Calculated properties

According to LAK ΔSCF on r2SCAN geometries, an In atom (neighbours O at 2.04, 2.05, 2.20, 2.24 and 2.34 Å; nearest metal In at 3.21 Å; 2.52 Å from the defect) at an O vacancy (charge +2; the missing O was bonded to 2 In and 2 Zn; nearest metals Zn at 2.5 Å, Zn at 2.5 Å, In at 2.5 Å, In at 3.0 Å and Zn at 3.1 Å) in amorphous indium gallium zinc oxide with an atomic ratio of In:Ga:Zn = 2:1:3 (remark: not checked against measurements; a learned potential made the glass; without the cell's charged background, about 0.2 eV higher per unit of positive charge) has an In 3d core-level shift (CLS) from the mean In binding energy in the pristine film of 0.50 eV.
At the r2SCAN-D4//ωB97X-D3(BJ) level, the gas-phase reaction CH3CH2SH + cyclo[NHSiH2NHSiH2] → CH3CH2SSiH2NHSiH2NH2 (second reactant: a molecular model of a silazane ring of two Si; surface modeled: silicon nitride) (remark: not checked against measurements; a structure keeps a stray imaginary mode) shows a molar reaction enthalpy Δ_rH at T = 298 K of -96.0 kJ/mol.
According to PBEsol, Ba on Ga's site in wurtzite GaN (space group P63mc) (charge -1) (remark: from a small supercell, whose images affect the defect strongly) has a minimum principal value of the onsite force-constant tensor Φ_ii of the barium atom of 13.9 eV/Å², a middle eigenvalue of the on-site force-constant matrix of Ba of 13.9 eV/Å² and an on-site IFC of Ba (stiffest axis) of 14.6 eV/Å².
According to r2SCAN, decohesion at a (111) layer of germanium atoms substituting for copper in Cu (space group #225) (4.52 Ge atoms/nm² (1 per 4 primitive surface cells), charge-neutral supercell, cleaved between atomic layers 2.06 Å apart) (remark: not checked against measurements) has a relaxed work of separation W_sep (both surfaces combined) of 2.51 J m-2.
At the r2SCAN level, interstitial H near the interface of amorphous HfO2 on amorphous InGa3Zn2O8 (3.8 Å into the amorphous HfO2 from interface 2, bonded to 1 O at charge +1, bonded to 3 Hf at charge -1, Fermi level at the VBM of amorphous InGa3Zn2O8, against H2 molecules) (remark: one site in one model; not checked against measurements) shows a formation energy of the +1 charge state of -2.21 eV and a formation energy of the 0 charge state of 2.19 eV.
At the r2SCAN+rVV10 level, SiMe3Cl adsorbed on bare monoclinic HfO2(001) (coverage 0.95 per nm², intact) (remark: the surface is metastable, as it has a lower form; at best metastable, as a reacted form is lower in r2SCAN+rVV10; a bond of the surface opens) shows a total Bader charge summed over the adsorbate atoms, net of nuclear charge of 0.06 e and a vacuum-level change caused by the adsorbate of -1.26 eV.
According to ωB97M-V without VV10//ωB97X-D3(BJ), gaseous [NbCl5]2 (name: niobium pentachloride dimer) has a dipole moment of 0.00 D.
At the r2SCAN level, an O atom (bonded to 1 In and 3 Zn; 2.86 Å from the defect) at an O vacancy (charge 0; the missing O was bonded to 2 In and 2 Zn; nearest metals In at 2.0 Å, Zn at 2.0 Å, Zn at 2.1 Å, In at 2.4 Å and Zn at 3.4 Å) in amorphous InZnO_x (In/Zn = 1/2) (remark: such values missed their lab check; a learned potential made the glass; it may ionize in a larger cell; the sign means little, as η is near 1) shows a nuclear quadrupole coupling constant C_Q of ¹⁷O of -2.18 MHz and an asymmetry parameter of the nuclear quadrupole interaction of 0.94.
According to HSE06 on r2SCAN+rVV10 geometries, Mg dopant on the Al sublattice at the (112̄0)-plane 180° domain wall in wurtzite AlN (armchair inversion domain boundary, supercell charge -1, wall cross-section 107 Å² per defect, wall advancing without bending) (remark: not checked against measurements) has an E_b of the pristine domain wall (same wall area) of 2.017 eV.
At the PBE0-D3(BJ) level, gaseous [VH4]2 (remark: a species has a lower, rearranged form) shows a closest V-H separation between the central atom and its ligands of 1.623 Å, a longest V-H bond length, centre to ligand of 1.921 Å, an IAO charge on the central V of 0.84 e, a q(V) of the central atom from Bader analysis of 1.56 e and a through-space distance between the two central atoms of 2.610 Å.
According to ωB97M-V//ωB97X-D3(BJ), electron-impact polar dissociation of Sb(SH) gas to SH⁻ + Sb⁺ (remark: not checked against measurements; an atom's spin-orbit lowering may be too small) has a thermochemical threshold at 0 K of 8.71 eV.
At the HSE06 on r2SCAN geometries level, an O atom (bonded to 3 Ga; 2.85 Å from the defect) at an O vacancy (charge +2; the missing O was bonded to 2 In, 1 Ga and 1 Zn; nearest metals Zn at 2.5 Å, In at 2.5 Å, Ga at 2.7 Å, In at 2.8 Å and Zn at 3.1 Å) in amorphous InGaZnO4 (remark: such values missed their lab check; a learned potential made the glass) shows a nuclear quadrupole coupling constant C_Q of ¹⁷O of 5.38 MHz.
At the PBEsol level, monolayer NbOBr₂ in the NbOI₂ structure (ε_biaxial = -4%, optimised from a polar initial guess) (remark: the same calculation in r2SCAN+rVV10 missed its lab check; it has no polar well) shows a polar displacement of the metals along the metal-oxygen chain axis of 0.000 Å.
At the LAK + Boltzmann transport with a constant mean free path level, BaPtSi (space group P213) (r2SCAN structure) (remark: not checked against measurements) shows a transverse orbital magnetoresistance Δρ/ρ at Bλ = 100 T nm (averaged over three axes) of 0.87 %, a transverse orbital magnetoresistance Δρ/ρ at Bλ = 1000 T nm (averaged over three axes) of 46 %, a three-axis-averaged longitudinal orbital magnetoresistance at Bλ = 100 T·nm of 0.42 % and a three-axis-averaged longitudinal orbital magnetoresistance at Bλ = 1000 T·nm of 15 %.
According to r2SCAN, cobalt incorporated on the carbon sublattice in 3C-SiC (charge state +1, Co relaxed off-center, resembling an interstitial–vacancy pair) has a minimum principal value of the onsite force-constant tensor Φ_ii of the cobalt atom of 10.9 eV/Å², a middle eigenvalue of the on-site force-constant matrix of Co of 23.0 eV/Å² and an on-site IFC of Co (stiffest axis) of 23.0 eV/Å².
According to scalar-relativistic r2SCAN, a two-atom system of uncharged Ge and Hf in free space (lowest state found, V(r)/(Z_1Z_2e²/4πε_0r)) (remark: not checked against measurements; lacks spin-orbit coupling, which matters here) has a V(r)/[Z₁Z₂e²/(4πε₀r)] at a separation of 1 Å of 0.00525, a V(r)/[Z₁Z₂e²/(4πε₀r)] at a separation of 1.1 Å of 0.00365, a V(r)/[Z₁Z₂e²/(4πε₀r)] at a separation of 1.2 Å of 0.00253, a V(r)/[Z₁Z₂e²/(4πε₀r)] at a separation of 1.3 Å of 0.00174, a V(r)/[Z₁Z₂e²/(4πε₀r)] at a separation of 1.4 Å of 0.00119 and a V(r)/[Z₁Z₂e²/(4πε₀r)] at a separation of 1.5 Å of 0.000798.
According to r2SCAN, a Zn atom (neighbours O at 1.91, 1.91 and 1.92 Å; H at 1.80 Å; nearest metal Zn at 2.84 Å; 1.8 Å from the defect) at an O vacancy holding two H (charge +1; as two H on metals; the missing O was bonded to 1 In and 3 Zn; nearest metals In at 1.9 Å, Zn at 2.1 Å, Zn at 2.2 Å, Zn at 2.4 Å and In at 3.3 Å) in amorphous In-Zn oxide (In:Zn = 1:3) (remark: a learned potential made the glass; the structure isn't a minimum in HSE06; this form is never the stable one in HSE06) has a s-channel spin population in the atom's projector augmented-wave sphere of -0.007 electrons, a p spin population ρ_p inside the atom's PAW sphere of 0.012 electrons and a d spin density integrated over the atom's PAW sphere of 0.040 electrons.
According to ωB97M-V/SMD//B3LYP-D4, the third transition state in the aqueous cleavage of the Si-O bond of Si(OSiH3)F2-OSiH3 (a cluster model of SiO2) by water (helped by acetic acid) (3 further explicit waters, etchant at 1 mol/L, associative path; at this point: H transfer) has a Wiberg bond index of the Si–O bond to the leaving group of 0.45, an IAO partial charge of the central Si of 1.96 e and an IAO-derived partial atomic charge on the O being displaced of -0.92 e.
According to r2SCAN ΔSCF, the tungsten interstitial in GaAs (charge 0, atom: Ga with 4 As at 2.41 to 2.50 Å and 1 W at 2.56 Å, 2.6 Å from the defect) (remark: such values missed their lab check, which had only other elements; one k-point can split like atoms by about 0.3 eV) has a change in gallium 2p binding energy from its perfect-crystal value of -0.20 eV, an initial-state Ga 2p binding-energy shift with respect to the pristine crystal of -0.09 eV and a ΔE_B(Ga 2p) due to final-state effects (vs. the pristine host) of -0.11 eV.
According to CCSD(T)//ωB97X-D3(BJ), the gas-phase DEA channel CF₃CO + e⁻ → CF₃⁻ + CO (parent molecule: trifluoroacetyl radical) (remark: not checked against measurements) has a thermochemical threshold at 0 K of -1.56 eV.
According to r2SCAN+rVV10//rev-vdW-DF2, the reaction CH3NCCH2* → CH2CNCH2* + H* on Si-terminated NiSi2(111) (remark: the same calculation in rev-vdW-DF2 missed its lab check) has an activation barrier relative to the adsorbed reactant of 1.17 eV and a saddle-point energy with respect to the gaseous reactant of -1.19 eV.
According to ωB97M-V/SMD//B3LYP-D4 with no outer waters, the [TiF₂(H₂O)₄]⁺ cation in water (oct., spin mult. 2) has a WBO(Ti–F) of 0.67, a smallest Ti–O(water) Wiberg bond index (WBI) of 0.29 and a maximum titanium–water bond order (Wiberg) of 0.34.
According to r2SCAN+rVV10, a gain peak (mostly the O-H stretch of OH bonded to Si; the higher in wavenumber of 2 such) in the infrared difference spectrum (after less before, reacting groups only, field normal to the surface, 20 cm-1 line width) of the step O-H* + SiH2I2 → O-SiH2I* + HI on SiO₂(101) (α-cristobalite, 4.9 single silanols/nm²) (cell area 1.6 nm²) (remark: such values missed their lab check in r2SCAN+rVV10; the product may have lower forms) has a harmonic wavenumber of 3839 cm-1.
According to rev-vdW-DF2//r2SCAN+rVV10, the reaction Co(C5H5)(CO)* → Co(C5H5)* + CO* (further dissociation; following CoCp(CO)2 → Co(C5H5)(CO)* + CO*; the grafted Co is bonded to three Rh of the surface) on bare Rh(111) (0.99 nm² cell) (remark: not checked against measurements; its electronic state is in doubt; r2SCAN+rVV10's magnetism here may be an artefact) has an activation barrier of 0.26 eV and a backward reaction barrier of 0.37 eV.